At the r²SCAN level, Nb2V2CN3 (Imm2) (-1.5% uniaxial strain along [001]) shows a longest Nb bond length in the first coordination shell of 2.203 Å and a mean strain normal to the load axis of 0.361 %.

According to r²SCAN, orthorhombic aluminum niobate (Pbcn, #60) (+2.4% biaxial strain in the (001) plane) has a longest Nb bond length in the first coordination shell of 2.143 Å and a strain perpendicular to the (001) plane of -2.043 %.

According to PBEsol, TaNbSb2O10 (Pm) (+2.4% biaxial strain in the (001) plane) has a longest Nb bond length in the first coordination shell of 2.243 Å and a strain perpendicular to the (001) plane of -1.918 %.

According to r²SCAN, monoclinic HfZr4NbN6 (Cm, #8) (-3% biaxial strain in the (001) plane) has a longest Nb bond length in the first coordination shell of 2.352 Å and a strain perpendicular to the (001) plane of 2.110 %.

At the PBEsol level, orthorhombic NbWO5 (Amm2, #38) (-2.4% biaxial strain in the (001) plane) shows a longest Nb bond length in the first coordination shell of 1.979 Å and a strain perpendicular to the (001) plane of 2.080 %.

At the r²SCAN level, Nb8As3P5 (Cm) (+2% biaxial strain in the (001) plane) shows a longest Nb bond length in the first coordination shell of 2.654 Å and a strain perpendicular to the (001) plane of -1.577 %.

According to PBE, monoclinic ordered Ta1.5Nb0.5O5 (Pm, #6) (-1.2% biaxial strain in the (010) plane) has a longest Nb bond length in the first coordination shell of 2.220 Å and a strain perpendicular to the (010) plane of 0.161 %.

At the PBE level, NbTa3P4 (Pm) (-1.2% uniaxial strain along [100]) shows a longest Nb bond length in the first coordination shell of 2.695 Å and a mean strain normal to the load axis of 0.353 %.

At the PBE level, zeta-niobium(V) oxide (+2% uniaxial strain along [010]) shows a longest Nb bond length in the first coordination shell of 2.246 Å and a mean strain normal to the load axis of -0.535 %.

At the PBEsol level, orthorhombic ordered Ta0.5Nb0.5Sb (Imm2, #44) (-1.6% biaxial strain in the (100) plane) shows a longest Nb bond length in the first coordination shell of 2.777 Å and a strain perpendicular to the (100) plane of 1.968 %.

At the r²SCAN level, orthorhombic Y3NbO7 (Cmmm, #65) (at 10 GPa) shows a longest Nb bond length in the first coordination shell of 1.969 Å and a change in cell volume of -5.437 %.

At the PBEsol level, orthorhombic Ta2NbN3 (Imm2, #44) (+1.2% uniaxial strain along [001]) shows a longest Nb bond length in the first coordination shell of 2.245 Å and a mean strain normal to the load axis of -0.253 %.

At the PBE+D3(BJ) level, monoclinic TaNb2Se6 (C2/m, #12) (-1.5% biaxial strain in the (001) plane) shows a longest Nb bond length in the first coordination shell of 2.648 Å and a strain perpendicular to the (001) plane of 0.857 %.

At the PBEsol level, monoclinic Ta2Nb2V2C5N (Pm, #6) (-2% biaxial strain in the (001) plane) shows a longest Nb bond length in the first coordination shell of 2.171 Å and a strain perpendicular to the (001) plane of 2.792 %.

At the PBE level, orthorhombic Nb3AsP2 (Imm2, #44) (+2% uniaxial strain along [100]) shows a longest Nb bond length in the first coordination shell of 2.627 Å and a mean strain normal to the load axis of -0.635 %.

At the PBEsol level, orthorhombic ordered Ta0.5Nb0.5N (Imm2, #44) (+3% biaxial strain in the (001) plane) shows a longest Nb bond length in the first coordination shell of 2.270 Å and a strain perpendicular to the (001) plane of -1.327 %.

At the r²SCAN level, Nb3WO8 (P2/m) (+2% biaxial strain in the (001) plane) shows a longest Nb bond length in the first coordination shell of 2.098 Å and a strain perpendicular to the (001) plane of -2.500 %.

At the PBE level, orthorhombic Nb4CN3 (Pmm2, #25) (at 3 GPa) shows a longest Nb bond length in the first coordination shell of 2.255 Å and a change in cell volume of -0.979 %.

According to PBE+D3(BJ), monoclinic NbW3S3Se5 (Pm, #6) (+3.6% biaxial strain in the (001) plane) has a longest Nb bond length in the first coordination shell of 2.615 Å and a strain perpendicular to the (001) plane of -1.111 %.

At the PBEsol level, orthorhombic ordered Ta0.5Nb0.5P (Pmm2, #25) (-2% uniaxial strain along [010]) shows a longest Nb bond length in the first coordination shell of 2.520 Å and a mean strain normal to the load axis of 0.680 %.

According to PBEsol, orthorhombic Nb2CN (Pmmn, #59) (+1% uniaxial strain along [001]) has a longest Nb bond length in the first coordination shell of 2.264 Å and a mean strain normal to the load axis of -0.272 %.

At the PBE level, orthorhombic Nb2CSi (Pmmn, #59) (at 3 GPa) shows a longest Nb bond length in the first coordination shell of 2.378 Å and a change in cell volume of -1.559 %.

According to PBEsol, fergusonite LaNbO4 (C2/c) (-1% biaxial strain in the (010) plane) has a longest Nb bond length in the first coordination shell of 1.924 Å and a strain perpendicular to the (010) plane of 0.949 %.

At the r²SCAN level, monoclinic ordered Ta0.25Nb0.75Se2 (P2/m, #10) (+1% biaxial strain in the (100) plane) shows a longest Nb bond length in the first coordination shell of 2.682 Å and a strain perpendicular to the (100) plane of -0.929 %.

At the PBE level, orthorhombic Hf3Nb4 (Fmm2, #42) (-1.5% uniaxial strain along [010]) shows a longest Nb bond length in the first coordination shell of 3.449 Å and a mean strain normal to the load axis of 0.552 %.

According to r²SCAN, orthorhombic NbMo3 (Cmmm, #65) (+2% uniaxial strain along [010]) has a longest Nb bond length in the first coordination shell of 2.796 Å and a mean strain normal to the load axis of -0.620 %.

At the r²SCAN level, orthorhombic ordered Hf0.5Zr0.5NbN2 (Pmm2, #25) (-1% biaxial strain in the (001) plane) shows a longest Nb bond length in the first coordination shell of 2.252 Å and a strain perpendicular to the (001) plane of 0.598 %.

At the r²SCAN level, TaNbMo2P4 (Amm2) shows a longest Nb bond length in the first coordination shell of 2.532 Å.

At the PBEsol level, orthorhombic VNbO4 (Cmmm, #65) shows a longest Nb bond length in the first coordination shell of 2.005 Å.

According to PBE, D0a NbNi3 (-1% biaxial strain in the (001) plane) has a longest Nb bond length in the first coordination shell of 2.653 Å and a strain perpendicular to the (001) plane of 0.908 %.

At the LDA level, monoclinic ordered NbAs0.25P0.75 (C2, #5) (-1% biaxial strain in the (001) plane) shows a longest Nb bond length in the first coordination shell of 2.553 Å and a strain perpendicular to the (001) plane of 0.419 %.

According to PBEsol, orthorhombic NbSnO4 (Cmmm, #65) (at 3 GPa) has a longest Nb bond length in the first coordination shell of 2.062 Å and a change in cell volume of -1.509 %.